Simulation summary

With r2SCAN, we obtain for UCsO$_3$Br in P2$_1$/m a mean distance from Br to its 3 nearest neighbours of 3.119 Å.